Computed values

According to PBEsol, Cu3Al5 (No. 12) (at 4 GPa) has a density of states within about 0.2 eV of the Fermi level of 0.323 states/eV per atom.

At the PBEsol level, Co3Pt3Cu (No. 8) (+6.75% shear strain between [001] and [010]) shows a density of states within about 0.2 eV of the Fermi level of 0.997 states/eV per atom, a spin polarisation near the Fermi level of -60.84 %, a largest spin moment on one atom of 1.861 μB, an energy relative to the unstrained cell of 23.62 meV/atom and a shear stress of 8.677 GPa.

According to PBEsol, LaCoNiAs2 (No. 129) has a density of states within about 0.2 eV of the Fermi level of 0.562 states/eV per atom.

According to PBEsol, La4AsPTe2 (Pmm2) (-3% biaxial strain in the (001) plane, other dimensions held) has a density of states within about 0.2 eV of the Fermi level of 0.330 states/eV per atom, an energy relative to the unstrained cell of 28.68 meV/atom and a mean in-plane stress, positive in tension of -5.488 GPa.

At the AM05 level, Fe2Pd3Ni (C2/m) shows a density of states within about 0.2 eV of the Fermi level of 0.940 states/eV per atom, a spin polarisation near the Fermi level of -69.75 % and a largest spin moment on one atom of 2.996 μB.

According to PBEsol, Pd5Al (No. 65) (remark: doubtful: the average over energy may be far from the value at the Fermi level itself, and can even change the other way) has a density of states within about 0.2 eV of the Fermi level of 0.883 states/eV per atom.

According to HSE06, SrLi4Ge3 (No. 123) has a density of states within about 0.2 eV of the Fermi level of 0.372 states/eV per atom.

According to PBEsol+SOC, CrPd2Ag (No. 123) has a density of states within about 0.2 eV of the Fermi level of 0.798 states/eV per atom, a largest spin moment on one atom of 3.258 μB and a largest orbital moment on one atom, in size of 0.019 μB.

According to r²SCAN, Ga2Al3NSb4 (R3m) has a density of states within about 0.2 eV of the Fermi level of 0.102 states/eV per atom.

At the HSE06 level, Ba2CoCuN (No. 123) (on the lattice of Ba2CoAuN) shows a density of states within about 0.2 eV of the Fermi level of 0.325 states/eV per atom.

At the HSE06 level, NaAuTe2 (No. 12) (+2% biaxial strain in the (001) plane) shows a density of states within about 0.2 eV of the Fermi level of 0.144 states/eV per atom.

At the r²SCAN level, HfAg3 (No. 221) shows a density of states within about 0.2 eV of the Fermi level of 1.055 states/eV per atom and a mean Fermi velocity of 3.625 10⁵ m/s.

According to MS-B86bl, Ta3NbW2Pt2 (Pmm2) has a density of states within about 0.2 eV of the Fermi level of 0.778 states/eV per atom.

According to HSE06, cubic Laves phase uranium dialuminide has a density of states within about 0.2 eV of the Fermi level of 0.333 states/eV per atom, a spin polarisation near the Fermi level of -24.88 % and a largest spin moment on one atom of 2.574 μB.

At the PBEsol+SOC level, WMn4Al (No. 216) shows a density of states within about 0.2 eV of the Fermi level of 1.354 states/eV per atom and a largest orbital moment on one atom, in size of 0.006 μB.

At the r²SCAN+SOC level, ScRh4Al3 (R-3m) (on the lattice of ScRh4Ga3) shows a density of states within about 0.2 eV of the Fermi level of 0.251 states/eV per atom.

According to PBEsol, Sc2IrCoGa4 (No. 38) has a density of states within about 0.2 eV of the Fermi level of 0.683 states/eV per atom.

At the TM level, W2Nb3C5 (No. 166) shows a density of states within about 0.2 eV of the Fermi level of 0.408 states/eV per atom.

According to MS2, Y3PbC (No. 221) (-0.8% biaxial strain in the (110) plane) has a density of states within about 0.2 eV of the Fermi level of 0.463 states/eV per atom.

According to MS-B86bl, MnIrCoAl (No. 129) (+0.8% uniaxial strain along [001]) has a density of states within about 0.2 eV of the Fermi level of 0.616 states/eV per atom, a spin polarisation near the Fermi level of 71.74 % and a largest spin moment on one atom of 3.174 μB.

According to r²SCAN, Cu6Pb (No. 166) has a density of states within about 0.2 eV of the Fermi level of 0.293 states/eV per atom.

At the OFR2 level, anti-rutile dititanium nitride (-1.5% uniaxial strain along [001]) shows a density of states within about 0.2 eV of the Fermi level of 0.465 states/eV per atom, an energy relative to the unstrained cell of 3.702 meV/atom and a uniaxial stress, positive in tension of -6.508 GPa.

At the WC level, Fe5CoNi (No. 8) shows a density of states within about 0.2 eV of the Fermi level of 0.887 states/eV per atom, a spin polarisation near the Fermi level of -55.66 % and a largest spin moment on one atom of 2.638 μB.

At the LDA level, CoMn (No. 156) (+2.4% biaxial strain in the (10-10) plane, other dimensions held) shows a density of states within about 0.2 eV of the Fermi level of 1.529 states/eV per atom, a mean Fermi velocity of 2.302 10⁵ m/s, a spin polarisation near the Fermi level of -3.03 % and a largest spin moment on one atom of 1.198 μB.

According to r²SCAN, Mo3B4 (No. 71) has a density of states within about 0.2 eV of the Fermi level of 0.418 states/eV per atom.

At the r²SCAN level, Ti2Cr2C3 (No. 166) (remark: doubtful: a missing or small moment may come from starting with too little spin, or none) shows a density of states within about 0.2 eV of the Fermi level of 0.750 states/eV per atom.

At the LDA level, CaYCu2Ga (Imm2) (on the lattice of CaYIr2Ga) shows a density of states within about 0.2 eV of the Fermi level of 0.599 states/eV per atom.

At the r²SCAN level, Ba2CuO3 (No. 71) (+3.6% biaxial strain in the (001) plane, other dimensions held) shows a density of states within about 0.2 eV of the Fermi level of 0.121 states/eV per atom, an energy relative to the unstrained cell of 23.46 meV/atom and a mean in-plane stress, positive in tension of 5.920 GPa.

At the v2-sregTM level, Cu2SnTe3 (No. 44) (at 3 GPa) shows a density of states within about 0.2 eV of the Fermi level of 0.084 states/eV per atom.

According to PBEsol, Rh4NiCu (No. 156) (-2.4% uniaxial strain along [0001], other dimensions held) has a density of states within about 0.2 eV of the Fermi level of 1.483 states/eV per atom, a spin polarisation near the Fermi level of -2.99 %, a largest spin moment on one atom of 0.657 μB and a uniaxial stress, positive in tension of -10.43 GPa.

At the PBEsol level, LaPtAu2 (No. 15) (+0.8% uniaxial strain along [100]) shows a density of states within about 0.2 eV of the Fermi level of 0.435 states/eV per atom, an energy relative to the unstrained cell of 0.330 meV/atom and a uniaxial stress, positive in tension of 0.615 GPa.

According to PBEsol, Hf2VS2Se4 (No. 164) (-0.8% uniaxial strain along [0001]) has a density of states within about 0.2 eV of the Fermi level of 0.241 states/eV per atom, a spin polarisation near the Fermi level of 75.36 % and a largest spin moment on one atom of 1.514 μB.